DFT results

According to r²SCAN, CuPt2S4 in P2/m has a theoretical density of 7.71 g/cm^3, a formation energy with respect to competing phases of -8 meV per atom and a cohesive energy per atom of 4.31 eV/atom.

According to r²SCAN, MgPdAg in P63/mmc has a theoretical density of 8.03 g/cm^3, a cohesive energy per atom of 3.29 eV/atom and a total density of states (TDOS) at E_F of 0.308 per eV per atom.

According to r²SCAN, WCoP in Pnma has a hyperbolic window width ΔE of 0.00 eV, a C* (CIE L*C*h) of 5, a L* of 78, a color coordinate a* of -1, a b* color value (+ yellow, − blue) of 5 and a minimum principal-axis plasma energy ħω_p,min of 1.92 eV.

According to r2SCAN+U, LiNiF3 in Imm2 has a mean atomic volume of 10.5 Å³/atom.